Simulation summary

tetragonal Ta<sub>2</sub>MnB<sub>2</sub> in P4/mbm, no. 127 was studied in r²SCAN+rVV10, where its magnetic moment equals 0.00 μB/atom.